First-principles data

compound	space group	system	method	shear modulus [GPa]	Young's modulus [GPa]
Ni2FeGe3	Pnma, No. 62	-	DFT (r2SCAN)	63	163
SnPtLuLi	F-43m, No. 216	-	r²SCAN+rVV10	63	159
PtPd2Fe	P4/mmm, No. 123	-	DFT (r2SCAN)	75	200
CsAgI2	Cmcm	-	DFT (r2SCAN)	6	16
Y3BO3N2	P-6m2, No. 187	-	DFT (r2SCAN)	43	117
Be2BaN2	I4/mcm, No. 140	-	DFT (r2SCAN)	64	159
AlRuO4	I41md	-	DFT (r2SCAN)	111	288
Al4FeMn	P4/mmm, No. 123	non-spin-polarized	DFT (r2SCAN)	71	186
Hf2TaC2N	P-3m1	-	DFT (r2SCAN)	201	487
Ru2Ca7O12	R32, No. 155	-	DFT (r2SCAN)	58	147
beryllium chromite (BeCr2O4)	Fd-3m, No. 227	-	DFT (r2SCAN)	123	310
Ga2Mn3Cr	P4mm, No. 99	-	DFT-PBEsol	111	282
PdLaSb3	Pbcm, No. 57	-	r²SCAN+rVV10	36	94
VO2	Pmn21	-	r²SCAN+U	95	251
TcFeLaNaO6	P21/m, No. 11	-	r²SCAN+U	82	212
ReMn3N4	I222, No. 23	-	DFT (r2SCAN)	47	125